Computed values

compound, space group, functional, bulk modulus [GPa]
tantalum tungsten titanium carbide (TaWTi₆C₈), "P2/m, No. 10", GFN1-xTB (tight binding), 280
Ni₃IrGe₂Si₂, "Pm, No. 6", MACE-MPA-0 (machine-learned potential), 153
Si₃C₅, "P4̄3m, No. 215", LDA, 256
ordered MgSn₀.₂₅Ge₀.₂₅Si₀.₅N₂, "P1, No. 1", PBEsol, 157
ordered Cd₀.₅Hg₀.₅Te₀.₃₇₅S₀.₁₂₅Se₀.₅, "R3m, No. 160", PET-OMAD-S (machine-learned potential), 46
molybdenum zirconium titanium nitride (Mo₂ZrTi₂N₅), "C2/m, No. 12", PET-OMAD-S (machine-learned potential), 275
ordered Hf₀.₅Ti₀.₅NbC₂, "C2/m, No. 12", SevenNet-l3i5 (machine-learned potential), 254
SrInAs, P3m1, SevenNet-l3i5 (machine-learned potential), 30